Computed values

When the Nb_Mo–N_S complex in 2H-molybdenum(IV) sulfide [P6₃/mmc] (2H polytype, at the measured lattice, charge 0, Cs symmetry, local vibrational mode: the 2nd highest of 4) is calculated with r2SCAN meta-GGA, the Δω_harm (¹⁴N → ¹⁵N at the defect N) is -18.1 cm-1. When the gas-phase dissociation AlCl(NMe2)2 → Al(NMe2)2 + Cl is calculated with r²SCAN-D4//ωB97X-D3(BJ) (remark: not checked against measurements), the bond dissociation energy D_0 is 5.13 eV. We ran transition-state theory on optB88-vdW//r²SCAN+rVV10 (no better than guessing on published processes) on the initial uptake of TaCl5 with no inhibitor on bare Cu(111) versus amorphous SiO2 with 4.1 OH per nm² (precursor at 10 Pa) (remark: r2SCAN+rVV10 missed its lab check on sticking probabilities; first steps on ideal surfaces, not a film's selectivity; one patch of a glass that a learned potential made; the limits are for a further step that takes 1 s or no time; the slab has a lower form; this approach missed its lab check on selectivity) and found that its lower estimate of log10 of the relative uptake rate, Cu(111) vs. SiO₂, at T = 250 °C is -4.8, its lower estimate of log10 of the relative uptake rate, Cu(111) vs. SiO₂, at T = 400 °C is -7.4, its lower estimate of log10 of the relative uptake rate, Cu(111) vs. SiO₂, at T = 550 °C is -8.9, its upper limit of log10(R_Cu(111)/R_SiO₂) for uptake at 250 °C is 0.0, its upper limit of log10(R_Cu(111)/R_SiO₂) for uptake at 400 °C is 0.0 and its upper limit of log10(R_Cu(111)/R_SiO₂) for uptake at 550 °C is -0.1. We ran r2SCAN meta-GGA on interstitial H (charge -1; with two electrons trapped on metals) in amorphous Ga-Zn oxide (Ga:Zn = 5:1) (remark: not checked against measurements; a learned potential made the glass; without the cell's charged background, about 0.2 eV higher per unit of positive charge; with the core hole its sign may differ; some sites may ionize in a larger cell; some sites include a lasting rearrangement of the glass; most sites are probably less stable than at charge +1) and found that its initial-state O 1s binding energy shift (averaged over non-hydroxyl O within 4 Å of the defect, relative to the same atoms in the defect-free structure, mean of 8 sites) is -0.08 eV, its initial-state chemical shift of the O 1s binding energy (average for O up to 4 Å from the defect, OH groups excluded, relative to their own defect-free values, lower end of the range over 8 sites) is -0.33 eV and its initial-state O 1s core-electron binding energy shift (ΔCEBE) from the same atoms in the defect-free host, averaged over non-hydroxyl O within 4 Å of the defect, maximum of 8 sites sampled is 0.15 eV. We ran HSE06 + Boltzmann transport with a constant relaxation time on TaCoB₂ [Pnma] (r²SCAN geometry, b < a < c setting) (remark: the same calculation in r2SCAN missed its lab check on Hall coefficients for a constant mean free path; a component's sign depends on the scattering that is assumed) and found that its ordinary RH (B ∥ a, B → 0, 295 K) is 14.3 ×10⁻¹⁰ m³/C, its weak-field ordinary Hall coefficient at 295 K with the magnetic field along the b axis is 10.5 ×10⁻¹⁰ m³/C, its low-field ordinary Hall coeff. (295 K, B ∥ c, n-type negative) is 2.19 ×10⁻¹⁰ m³/C and its directionally averaged low-field Hall coefficient R0 at T = 295 K is 9.00 ×10⁻¹⁰ m³/C. We ran ωB97M-V/C-PCM//B3LYP-D4 on the oxidative attack of HO₂⁻ on the Si–Si bond of the SiH₂(OH)–SiH₂OH cluster model of Si in water (microsolvated by 3 additional H2O, c(etchant) = 1 mol/L, oxidation in multiple steps) (remark: this method missed its lab check; the change with temperature is unreliable) and found that its base-10 logarithm of the per-bond Eyring rate in s⁻¹ at 80 °C and an etchant concentration of 1 mol L⁻¹ is 8.0. When polar orthorhombic (Pca21) HfO₂ with Sr on 3.12% of the cation sites and compensating vacancies on 1.56% of the O sites (biaxially strained (0%) (111) film, single Hf₃₁SrO₆₃ SQS, coherent polarization reversal, O-crossing path through Pbcm (cation planes traversed)) is calculated with DFT-LDA (remark: not checked against measurements), the ferroelectric switching barrier is 158.9 meV per formula unit, the energy difference between the reversed and initial states at fixed dopant positions is -0.2 meV per formula unit and the spontaneous polarisation along c, taken as half the switched charge is 65.4 μC cm⁻². We ran r²SCAN + Landauer transport on Ag impurity at the hcp Ru (101̄2)[12̄10] symmetric tilt GB (substitutional at Ru site, 2.92 solute atoms/nm²) (remark: this method missed its lab check on pure metals' clean boundaries; may not be converged) and found that its ΔγGB (specific resistance change from the clean GB) is 0.045 fΩ m², its area-normalized resistance is 0.590 fΩ m², its mean electron reflection probability is 50.6 % and its specific Landauer conductance (per unit area) is 0.8586 ×10¹⁵ S/m². We ran r²SCAN+rVV10//rev-vdW-DF2 on the reaction CHNH* → CH* + NH* on Si/Ti-terminated C54-TiSi2(131) (axes a < b < c) (remark: the same calculation in rev-vdW-DF2 missed its lab check) and found that its barrier height from the adsorbed reactant to the transition state is 1.26 eV. We ran r2SCAN meta-GGA on monoclinic P21/c HfO₂ co-doped with Al (6.25%) and Ta (6.25%) on the cation sublattice (fully relaxed Hf₂₈Al₂Ta₂O₆₄ supercell, one special quasi-random structure) (remark: not checked against measurements) and found that its minimum pseudocubic lattice parameter is 5.087 Å, its middle pseudocubic lattice parameter is 5.124 Å and its maximum pseudocubic lattice parameter is 5.298 Å. When tricarbonyl(trimethylenemethane)ruthenium adsorbed on a full inhibitor layer of butyltrihydroxysilane (bound by Si(nBu)(OH)3 + H* → SiC4H11O2* + H2O; 2.8 per nm²), less one molecule per cell, on OH-terminated amorphous SiO₂ (4.1 OH nm⁻²) (surface cell area 1.45 nm²) is calculated with transition-state theory on rev-vdW-DF2//r²SCAN+rVV10 (remark: not checked against measurements; one patch of a glass that a learned potential made; the slab has a lower form; with estimated vibrations), the log10 of the molecular desorption rate constant in s⁻¹ at 150 °C is 12.3. When Cr_Ag in elemental silver is calculated with RPBE (remark: the same calculation in PBEsol missed its lab check), the isotropic elastic dipole (positive for lattice expansion) is -0.7 eV. We ran HSE06 on r²SCAN+rVV10 geometries on polar orthorhombic (Pca21) Hf₀.₅Zr₀.₅O₂ with Ga on 6.25% of the cation sites and compensating vacancies on 1.56% of the O sites ((111) film, +2% epitaxial strain, one Hf₁₅Zr₁₅Ga₂O₆₃ SQS supercell) (remark: not checked against measurements) and found that its computed band gap Eg (counting any defect levels) is 5.06 eV. When the [011] step on the (100) surface of titanium mononitride [Fm3̄m] ((7 1̄ 1) vicinal model, 10.4 Å terrace width, non-reconstructed one-layer step, energetically preferred edge termination in PBEsol halfway between the chemical potential limits, 3-coordinate N as its lowest-coordinated atom, nitrogen surplus of 0.5 atoms per edge repeat referenced to crystal and terraces) is calculated with LDA on rescaled PBEsol geometries (remark: the same calculation in r2SCAN+rVV10 missed its lab check), the formation energy per step period at the center of the chemical potential range bounded by the pure elements is 1139 meV, the step energy per unit length at chemical potentials midway between the pure-element limits is 385.4 meV/Å, the ledge energy per edge period in equilibrium with a pure titanium reservoir is 2229 meV and the ledge energy per edge period in equilibrium with a pure nitrogen reservoir is 50 meV. When adsorbed MoOCl₄ on bare Rh(111) (non-dissociative adsorption, θ = 1.01 nm⁻²) is calculated with r²SCAN+rVV10 (remark: this method missed its lab check; at best metastable, as a reacted form is lower in r2SCAN+rVV10), the adsorbate binding energy Eb (more negative = stronger binding) is -3.78 eV. We ran HSE06 on r²SCAN geometries on a Zn atom (neighbours O at 1.91, 1.93 and 1.93 Å; nearest metal Zn at 2.95 Å; 1.92 Å from the defect) at an O vacancy (charge +1; the missing O was bonded to 4 Zn; nearest metals Zn at 1.7 Å, Zn at 1.9 Å, Zn at 2.1 Å, Zn at 2.5 Å and Zn at 3.4 Å) in amorphous Ga-Zn oxide (Ga:Zn = 1:5) (remark: not checked against measurements; a learned potential made the glass; the isotropic part lacks core polarization; this form is never the stable one in HSE06) and found that its isotropic ⁶⁷Zn hyperfine coupling constant is 32.4 MHz, its smallest-magnitude ⁶⁷Zn A-tensor principal component is 28.0 MHz, its intermediate-magnitude principal value of the ⁶⁷Zn hyperfine tensor is 28.1 MHz and its ⁶⁷Zn hyperfine coupling Azz (largest-magnitude principal value) is 41.1 MHz. We ran HSE06 on r²SCAN+rVV10 geometries on a free-standing (110) film of 4 cation layers cut from tetragonal (P42/nmc) HfO2 (indexed on a 3.6 × 3.6 × 5.2 Å cell, with 2 H2O taken up on each face per 26 Å² cell) (remark: the same calculation in r2SCAN+rVV10 missed its lab check; the bare film was held to its symmetry) and found that its ΔE_ads per H₂O vs. the bare slab (exothermic if negative) is -1.815 eV. We ran DD-PBE0 on nitrogen incorporated in place of oxygen in an amorphous oxide of In, Ga and Zn in the atomic ratio 1:4:1 (at the oxygen site whose three bonds to gallium measured 1.85, 1.91 and 2.01 Å before defect formation) (remark: a learned potential made the glass; not checked against measurements, and a related check on crystals missed; one site in one model) and found that its V_O filling energy per ½N₂ (charge 0 vacant, -1 occupied, εF at the CBM, negative if energy is released) is -0.78 eV and its V_O filling energy per ½N₂ (charge +2 vacant, -1 occupied, εF at the CBM, negative if energy is released) is -1.70 eV. We ran r²SCAN-D4/SMD//B3LYP-D4 on Si-Si scission by HF(aq) (Si model cluster: Si(OH)₂F-SiH₃) (plus 3 explicit H2O, etchant conc. 1 M, proceeding associatively) (remark: this method missed its lab check) and found that its Gibbs free energy of the reactant complex relative to the separated reactants at 25 °C is 8.3 kJ mol⁻¹, its free energy of TS1 with respect to the isolated reactants at 25 °C (Si–F formation with 2 H transfers) is 28.6 kJ mol⁻¹, its relative Gibbs energy of the intermediate adduct (25 °C, separated reactants taken as zero) is 15.9 kJ mol⁻¹, its ΔG‡ of TS2 for Si–Si scission with 3 H transfers at 25 °C, measured from the separated reactants is 76.5 kJ mol⁻¹ and its Gibbs energy ΔG of the post-reactive complex relative to the reactants at infinite separation (25 °C) is -111.8 kJ mol⁻¹. When the gas-phase dissociation TiCl(OMe)⁻ → Ti(OMe) + Cl⁻ is calculated with ωB97M-V//ωB97X-D3(BJ) (remark: not checked against measurements; a ground state's spin is unsure), the dissociation energy D_0 is 2.64 eV. We ran LAK with a full core hole on r²SCAN geometries on an O atom (neighbours Ga at 1.80 Å (which has 4 O), In at 2.14 Å (6 O), In at 2.22 Å (6 O)) in non-crystalline In-Ga oxide of metal composition In:Ga = 1:1 (defect-free quenched configuration #4, spectral broadening 1 eV, measured ZnO peak used as the energy calibration standard) (remark: not checked against measurements; a learned potential made the glass) and found that its maximum cross-section σ_max of the 1st of 4 O K-edge absorption peaks is 1.00 Mb, its maximum cross-section σ_max of O K-edge absorption peak 2 of 4 is 0.77 Mb, its σ_peak (O K-edge XAS, peak 3 of 4) is 0.65 Mb and its photoabsorption cross-section σ at O K-edge peak 4 of 4 is 0.42 Mb. When Oᵢ in hafnium mononitride [Fm3̄m] (most favorable position, O surrounded by 4 Hf and 4 N atoms, with respect to O in gaseous O₂) is calculated with r²SCAN+rVV10 on rescaled r²SCAN geometries (remark: not checked against measurements), the heat of solution without zero-point correction is -0.87 eV and the ΔE_sol (with r2SCAN ZPE correction) is -0.79 eV. We ran ωB97X-D3(BJ) on gaseous PtF5 (name: platinum pentafluoride) and found that its zero-point vibrational energy is 0.308 eV, its lowest vibrational frequency in the harmonic approximation is 128 cm-1 and its max. harmonic vib. freq. is 724 cm-1. We ran B2GP-PLYP-D3(BJ)//ωB97X-D3(BJ) on the vapor-phase elimination of atomic Cl from PdOCl to give PdO (remark: not checked against measurements) and found that its bond dissociation energy D_0 is 3.08 eV. When gaseous NbOCl (name: chlorooxoniobium) is calculated with ωB97M-V//ωB97X-D3(BJ), the Nb(5s) character of the attached electron's orbital at the anion's equilibrium geometry is 49 %, the Nb(4d) character of the attached electron's orbital at the anion's equilibrium geometry is 29 %, the O(2p) character of the attached electron's orbital at the anion's equilibrium geometry is 5 %, the added-electron orbital character not attributable to occupied free-atom shells (geometry-optimized anion) is 14 % and the RMS orbital radius of the additional electron in the relaxed negative ion is 2.0 Å. We ran HSE06 hybrid DFT on an O vacancy in a stack of orthorhombic Hf0.5Zr0.5O2 between W(001) electrodes (6.5 Å from the surface atomic plane of the electrode at interface 2, on an orthorhombic Hf₀.₅Zr₀.₅O₂ site coordinated to 2 Hf and 1 Zr, areal concentration 7.5×10¹³ cm⁻²) (remark: one site in one model) and found that its defect charge q for the Fermi level at that of the electrode is 2 e, its number of electrons transferred from the defect to the electrode (Bader) is 0.53 and its d_min(Hf–Zr) across the vacancy is 3.77 Å. When a Si vacancy near the interface of HfO2/SiO2 on Si0.75Ge0.25(001) strained to Si (1.7 Å into the Si0.75Ge0.25 from interface 1, the upper (001) face of Si0.75Ge0.25 against SiO2, at a site bonded to 1 Ge + 3 Si) is calculated with HSE06 hybrid DFT (remark: one site in one model; this method missed its lab check), the Fermi contact coupling of 29Si at the atom carrying the most spin, charge state -1 is -468.1 MHz. We ran LDA on r²SCAN+rVV10 geometries on a vacuum-separated ZrO₂ (011) slab containing 8 cation planes and constructed from the non-centrosymmetric orthorhombic structure (space group Pca2_1) (c-axis polarization, 1 NH₃ added to each side of the slab, in-plane cell area 38 Å²) (remark: not checked against measurements; includes the effect of the field from its faces' net charge; it may have no barrier to the lower form; rough, as the bare film leaves this phase; only metastable) and found that its ΔE_ads per NH₃ vs. the bare slab (exothermic if negative) is -0.587 eV. When the gas-phase dissociation In(allyl)Me⁺ → InMe⁺ + allyl is calculated with ωB97M-V//ωB97X-D3(BJ) (remark: not checked against measurements), the dissociation energy D_0 is 2.03 eV. We ran r²SCAN with HSE06 band edges on interstitial Cr in alpha-AlF3 [R-3c] (in the growth that favours it most, with chemical potentials relative to the elements of 0 eV for Cr) (remark: a lower state may be missing; an unsure finite-size correction; the guest may have taken a host atom's site; not checked against measurements) and found that its formation energy (charge +3, Fermi level at VBM) is -11.94 eV. We ran HSE06 on r²SCAN geometries on an In atom (neighbours O at 2.10, 2.11 and 2.13 Å; nearest metal Zn at 3.08 Å; 2.24 Å from the defect) with the most spin in its sphere at an O vacancy holding one H (charge 0; as H on metal; the missing O was bonded to 1 In, 1 Ga and 2 Zn; nearest metals Ga at 1.9 Å, Zn at 2.0 Å, In at 2.2 Å, Zn at 2.7 Å and Ga at 3.5 Å) in amorphous InGaZnO4 of low density (5.53 g/cm³) (remark: not checked against measurements; a learned potential made the glass; it may ionize in a larger cell; this method's Ga and In couplings were 30 to 70% too small in two measured radicals; the isotropic part lacks core polarization; this form is never the stable one in HSE06) and found that its A_iso(¹¹⁵In) is 6878 MHz, its ¹¹⁵In HFCC (smallest-magnitude principal component) is 6791 MHz, its ¹¹⁵In A-tensor principal value (middle by absolute value) is 6795 MHz and its largest-magnitude eigenvalue of the In-115 hyperfine matrix is 7049 MHz. We ran rev-vdW-DF2//r²SCAN+rVV10 on O2 adsorbed on a free monolayer of WSe2 (coverage 0.66 per nm², intact) (remark: not checked against measurements) and found that its adsorbate binding energy Eb (more negative = stronger binding) is -0.09 eV.